First-principles data

| Crystal | Case | Method | Remark | Result |
|---|---|---|---|---|
| Ga dangling bond (backed by three N) with added Cl near the interface of SiO2 on the polar faces of GaN | SiO2/GaN interface 1, gallium-polar (0001) orientation of the GaN, 0.7 Å into the GaN | TASK | one site in one model; one charge is only metastable; a lower structure may be missing; the passivant also bonds to other atoms; the passivant doesn't stay bonded at the defect; the defect moves or rebonds away from this site; the same calculation in HSE06 missed its lab check | defect transition level (+2/+1) above EV of GaN -0.63 eV; defect transition level (+2/0) above EV of GaN -0.61 eV |
| interstitial H near the interface of Si3N4 on the polar faces of GaN | 5.4 Å into the GaN from interface 2, the N face, (000-1), of GaN against Si3N4, bonded to 1 Ga + 1 N at charge +1, bonded to 3 Ga at charge -1 | DFT (r2SCAN) | one site in one model; the same calculation in HSE06 missed its lab check | defect transition level (+1/-1) above EV of GaN 2.13 eV |
| oxygen vacancy (V_O) in the vicinity of the Al2O3/GaN(0001) interface | 4.8 Å inside the a-Al2O3 layer, measured from interface 1 with the Ga-face (0001) of GaN, site bonded to 3 Al atoms | DFT (r2SCAN) | one site in one model; a lower structure may be missing; the same calculation in HSE06 missed its lab check | defect transition level (+2/0) above EV of GaN 1.48 eV |
| an N vacancy near the interface of pseudomorphic Al0.25Ga0.75N on GaN(0001) | 6.2 Å into the GaN from interface 2, the N face, (000-1), of GaN against Al0.25Ga0.75N, at a site bonded to 4 Ga | HISS | one site in one model; a metastable level in HSE06; the same calculation in HSE06 missed its lab check | defect transition level (+3/+2) above EV of GaN 0.90 eV; defect transition level (+2/+1) above EV of GaN 0.84 eV |